Computed values

| Formula | Space group | Functional | Result | experiment |
|---|---|---|---|---|
| 1T-stannic sulfide | - | PBE+D3(BJ) | a-axis lattice constant 3.667 Å; c-axis lattice parameter 5.799 Å; mass density 4.495 g/cm3; avg. NN distance r<sub>NN</sub> 2.582 Å; minimum distance from S to its nearest neighbors 2.582 Å; largest S–ligand distance in the first coordination shell 2.582 Å | a = 3.649, c = 5.902 Å (CdI2 type, single crystal, X-ray diffraction), density = 4.5 g/cm³ (hexagonal) |
| Fe2Co2PtNi | P4mm | GGA-PBE | a-axis lattice constant 2.869 Å; c-axis lattice parameter 8.843 Å; mass density 11.02 g/cm3; avg. NN distance r<sub>NN</sub> 2.457 Å; minimum distance from Fe to its nearest neighbors 2.401 Å; largest Fe–ligand distance in the first coordination shell 2.487 Å | - |